Simulation summary

formula  space group  theory  formation energy per atom [eV/atom]
GaZr4Hf2Sb2  Amm2, No. 38  BEEF-vdW  -0.6
GaRh6Mo  P4/mmm, No. 123  PBEsol  -0.3